Q: What does PBEsol+D3 give for SiBr3 in R-3 (at 4 GPa)?
A: The lowest zone-centre optic mode frequency (negative when imaginary) is 48.66 cm-1.

Q: What does PET-OMat-S (machine-learned potential) give for TaHf3C2N2 in P4/mmm?
A: The lowest zone-centre optic mode frequency (negative when imaginary) is 104.4 cm-1.